Within DFT-PBEsol, Hf2ZrN2 (space group R-3m) is found to have a resistivity at 300 K of 41.5 μΩ cm. Zr3InB4 (space group Pmmm) was studied in DFT-r2SCAN, where its resistivity at 300 K equals 31.5 μΩ cm. Within DFT-r2SCAN, Ca2Al3 (space group Immm) is found to have a resistivity at 300 K of 19.5 μΩ cm. rhombohedral Ti2NbW3N6 (space group R3, #146) was studied in DFT-r2SCAN (remark: doubtful: differences from other cells or methods may come from unequal k-meshes, smearings or other settings), where its resistivity at 300 K equals 28.6 μΩ cm.